Calculated properties

Calculations on the (211) surface of Ag3Ge5P6 (I-43m) with r2SCAN (remark: may be polar) yield a surface energy of 0.9 J/m2. Calculations on the (101) surface plane of Ga3AgMg2 (Pmm2, orthorhombic) with r2SCAN yield a surface energy of 0.7 J/m2.